Crystal, Symmetry, Method, Result
Ca2MgP2, Pnma, the Wannier-Mott model (on r²SCAN's masses and permittivity), computed binding energy of the exciton that the optical gap counts 0.06 eV
PdPt4Ga3, Cmmm, DFT (PBE), formation energy -0.57 eV per atom